We ran r2SCAN on r2SCAN+rVV10 cells on hydrogenated amorphous carbon (a-C:H) with 36% H (remark: the glass is a bond-switching model) and found that its static dielectric constant is 3.82 and its electronic dielectric constant is 3.73.